Calculated properties

Formula; Space group; Functional; Result
TiLaAs; P4/nmm, tetragonal; DFT (PBEsol); "density of states N(E) averaged over approximately EF ± 0.2 eV 0.889 states/eV per atom; VRH shear modulus G 27.63 GPa; polycrystalline Young's modulus (Hill) 74.10 GPa; c11 119.6 GPa; c12 80.65 GPa; c13 52.79 GPa"
YZn2Al; R-3m; optB88-vdW; "density of states N(E) averaged over approximately EF ± 0.2 eV 0.530 states/eV per atom; average vF 6.176 10⁵ m/s"